Computed values

PBE0 gives monoclinic ordered Ga0.5Al0.5BP2 (Pm, No. 6) (-2.4% biaxial strain in the (100) plane) a calculated Eg^dir of 1.599 eV, an E(ε) − E(0) of 16.95 meV per atom and a mean biaxial stress (tension positive) of -7.399 GPa.

hybrid DFT (HSE06) predicts that triclinic GaPS2Se2 (P1, No. 1) has a calculated Eg^dir of 3.322 eV.